DFT results

clean Si(001)-(2×1) with one Sb atom in the nearest equivalent top-layer site not bonded to the reaction site, reaction AsH3(g) → AsH2* + H* (dissociative adsorption) at the two atoms of one dimer (bare Si and bare Si), surface cell area 2.36 nm² by HSE06-D3(BJ)//r²SCAN+rVV10 (remark: r2SCAN+rVV10 missed its lab check on barriers) => activation energy from the adsorbed state 0.61 eV, energy of the transition state above the separated reactants -0.54 eV, barrier for the reverse reaction 2.13 eV
gaseous Sc(NH2)3, name: triamidoscandium by CCSD(T)//ωB97X-D3(BJ) (remark: not checked against measurements) => ionization energy without geometry relaxation 9.10 eV, adiabatic ionization potential 8.47 eV
splitting of chemisorbed CH3CH(CH3)N into adsorbed CH3C(CH3)N and a hydrogen adatom on Si-terminated CoSi2(111) by harmonic transition-state theory on r²SCAN+rVV10//rev-vdW-DF2 (remark: the same calculation in rev-vdW-DF2 missed its lab check on barriers) => log10 of the forward rate constant in s⁻¹ at 200 °C 9.5, log10 of the forward rate constant in s⁻¹ at 300 °C 10.1, log10 of the forward rate constant in s⁻¹ at 400 °C 10.5, log10 of the reverse reaction rate per site in s⁻¹ at unit coverages and 300 °C 1.9
amorphous Ga2O3 (a-Ga2O3), Ga atom (with a share of the trapped electrons; neighbours O at 1.96, 1.97, 1.98 and 2.17 Å; nearest metal Ga at 2.52 Å; 1.72 Å from the defect) at an O vacancy (charge 0; the missing O was bonded to 3 Ga; nearest metals Ga at 1.3 Å, Ga at 1.7 Å, Ga at 2.4 Å, Ga at 3.3 Å and Ga at 3.7 Å) by r2SCAN meta-GGA (remark: such values missed their lab check; a learned potential made the glass) => ⁷¹Ga quadrupole coupling constant (C_Q) -16.2 MHz, electric field gradient asymmetry parameter 0.34
dissociative electron attachment to gas-phase SnF2I yielding SnFI⁻ + F by PBE0-D3(BJ)//ωB97X-D3(BJ) (remark: not checked against measurements) => thermochemical threshold E_th(0 K) 1.35 eV
aqueous conversion of SiF4 and H3PO4 into HF and SiF3(OP(O)(OH)2), un-ionized molecules at 1 M in pure water, without explicit solvation by DLPNO-CCSD(T)/CBS//B3LYP-D4 plus ωB97M-V/SMD solvation (remark: checked against only a few measurements; the continuum hydrates HF too weakly) => free-energy change ΔG from reactants to products at 25 °C 36.9 kJ mol⁻¹
O on N's site in a stack of orthorhombic Hf0.5Zr0.5O2 between TiN(111) electrodes with 5.6 more O per nm², 1.1 Å deep in the electrode from interface 1, site with 6 Ti nearest neighbours, areal density 6.3×10¹³ cm⁻² by r2SCAN meta-GGA (remark: one site in one model) => distance from the O atom to its nearest bonded neighbour, Ti 2.12 Å, QTAIM atomic charge of O -1.47 e
pristine Mo(110), reaction MoOCl4 → MoCl4* + O* at a full inhibitor layer of aniline (bound by aniline → C6H6N* + ½ H2; 2.6 per nm²), surface cell area 1.54 nm², p = 10 Pa by transition-state theory on r²SCAN+rVV10 (remark: not checked against measurements; each molecule is taken to wait as the bound ion; from a constrained structure, not a true saddle; with estimated vibrations) => log10 of the reverse rate constant in s⁻¹ at 400 °C 3.1
CSL Σ3 asymmetric tilt grain boundary (33-1)/(1 1 13), common axis [1-10], in fcc rhodium by RPBE (remark: the same calculation in r2SCAN missed its lab check) => GB energy 0.987 J/m^2
wurtzite ZnO (space group P63mc), H interstitial defect complexed with the Zn vacancy, most stable geometry for each charge state by HSE06 hybrid DFT (remark: not checked against measurements) => relaxation volume of the defect with charge 0 2.4 Å^3, strain derivative of the formation energy in charge state 0 under tensile biaxial strain in the (001) plane -22 meV/%, strain derivative of the defect formation energy for uniaxial stress along [100] (tensile strain positive), charge state 0, minimum over defect orientations -15 meV/%, dE_f/dε for uniaxial stress ∥ [100] (ε > 0 in tension, q = 0, max. over orientations) 1 meV/%
amorphous In-Ga-Zn oxide (In:Ga:Zn = 2:3:1), O atom (bonded to 2 In and 2 Ga; 2.58 Å from the defect) at interstitial H (charge -1; as H on metal; nearest metals In at 1.8 Å, Ga at 1.8 Å, Zn at 2.8 Å, Ga at 3.0 Å and In at 3.1 Å) by HSE06 on r²SCAN geometries (remark: such values missed their lab check; a learned potential made the glass; usually not the lowest form at this charge) => NQCC C_Q for ¹⁷O 4.87 MHz
non-crystalline Si2N2O, one He atom by PBE0-D3(BJ) on r²SCAN+rVV10 geometries (remark: not checked against measurements; a learned potential made the glass) => activation energy for permeation, from the gas phase to the top of the easiest path through the glass (median of 5 cells) 0.88 eV, energy barrier for diffusion along the easiest path through the glass (highest point minus lowest-energy site, median of 5 supercells) 0.86 eV
OH-terminated α-quartz SiO2(0001) with 9.7 geminal OH groups per nm², ordered monolayer of the aminosilane C16H21NSi (O-H* + R-SiMe2(NMe2) → O-SiMe2R* + HNMe2, R = biphenyl-4-yl) by rev-vdW-DF2 (remark: this kind of calculation missed its lab check; at one density or more, includes a rearrangement of the surface) => most stable coverage by energy per molecule (among 1.95, 2.44 and 3.25) 1.95 molecules/nm²
ZnO (P63mc) with Se on 1.39% of the O sites (5.9×10²⁰ cm⁻³), periodic array of neutral dopants, at the undoped r2SCAN lattice, no spin-orbit coupling by TASK on r²SCAN geometries (remark: not checked against measurements) => calculated undoped band-gap energy E_g0 2.066 eV, calculated doped-supercell band gap (filled to empty bands, sampled k-points) 2.024 eV
WOCl4 on bare TiO2 anatase (101), molecular adsorbate, areal density 0.86 nm⁻² by rev-vdW-DF2//r²SCAN+rVV10 (remark: not checked against measurements; partly dissociated, with a bond stretched by over 18%; at best metastable, as a reacted form is lower in r2SCAN+rVV10) => binding energy to the surface (negative if bound) -1.39 eV
the reaction Al(N(CH3)2)2* + NiCl2* → Al(N(CH3)2)2Cl* + NiCl* on Al/Ni-terminated NiAl(110) by harmonic transition-state theory on r²SCAN+rVV10//rev-vdW-DF2 (remark: the same calculation in rev-vdW-DF2 missed its lab check on barriers; a lower minimum lies just before the saddle) => log₁₀(k_1/s⁻¹), forward step, per site with θ = 1 for each adsorbed reactant, T = 200 °C 13.0, log₁₀(k_1/s⁻¹), forward step, per site with θ = 1 for each adsorbed reactant, T = 300 °C 13.1, log₁₀(k_1/s⁻¹), forward step, per site with θ = 1 for each adsorbed reactant, T = 400 °C 13.1
amorphous Al2O3 surface with an OH density of 7.2 nm⁻², reaction Mo(C6H6)2 → Mo(C6H6)* + C6H6 at a full inhibitor layer of aniline (bound by aniline + OH* → C6H6N* + H2O; 4.5 per nm²), surface cell area 1.11 nm², p = 10 Pa by transition-state theory on optB88-vdW//r²SCAN+rVV10 (remark: not checked against measurements; a structure isn't fully relaxed; a surface atom is drawn up, over an unknown barrier; from a constrained structure, not a true saddle; one patch of a glass that a learned potential made; the slab has a lower form; with estimated vibrations) => log10(k/s⁻¹) from the adsorbed state at 250 °C -78.3
the gas-phase dissociation VEtCl3 → VEtCl2 + Cl by r²SCAN-D4//ωB97X-D3(BJ) (remark: not checked against measurements) => 0 K bond dissociation energy 3.68 eV
Lu-doped layered hexagonal GaN (8.33% of cation sites, layers held flat), in-plane cell vectors of the wurtzite phase's (0001) plane scaled by -2% biaxial strain, one special quasi-random Ga44Lu4N48 cell by r2SCAN meta-GGA (remark: not checked against measurements) => lattice constant a 3.164 Å, c 5.701 Å
the gas-phase reaction Rh(EtCp)(chd) → Rh(cyclo[CH2CHCHCHCHCH]) + EtCpH, EtCpH: 1-ethylcyclopentadiene, chd: 1,3-cyclohexadiene by PBE0-D3(BJ) => ν_imag of the transition state (magnitude) 1504 cm^-1, d(C–H) at the transition state for the bond being cleaved 1.371 Å, d(Rh–C) at the transition state for the bond being cleaved 2.818 Å, length of the forming C-H bond in the transition state 1.404 Å
polar orthorhombic (Pca21) HfO2 with Ce on 9.38% of the cation sites, stress-free, one quasi-random Hf29Ce3O64 cell, uniform polarization reversal through the tetragonal structure by r²SCAN+rVV10 => mean anion displacement relative to the cations 0.549 Å, effective anion charge averaged over the switching path -1.94 e
Hf(OEt)4 adsorbed on Ru(0001), with a full layer of H in fcc hollows, molecular adsorbate, areal density 0.63 nm⁻² by vdW-DF2 (remark: not checked against measurements; counts from the monomer, though the vapour can be largely dimers; at best metastable, as a reacted form is lower in r2SCAN+rVV10) => binding energy to the surface (negative if bound) -0.82 eV
amorphous HfO2 surface with an OH density of 6.7 nm⁻², tricarbonyl(trimethylenemethane)ruthenium adsorbed on a full inhibitor layer of bis(dimethylamino)dimethylsilane (bound by SiMe2(NMe2)2 + H* → SiC4H12N* + C2H7N; 1.7 per nm²), less one molecule per cell,, 1.19 nm² surface unit cell by rev-vdW-DF2//r²SCAN+rVV10 (remark: not checked against measurements; one patch of a glass that a learned potential made) => non-dissociative adsorption energy (negative if bound) -0.75 eV
atomic chlorine adsorbed on Al-terminated RuAl(100) by RPBE//rev-vdW-DF2 (remark: the same calculation in rev-vdW-DF2 missed its lab check) => ΔE_ads (negative for stable adsorption) -3.91 eV, formation energy referenced to gas-phase HCl and H2 -1.71 eV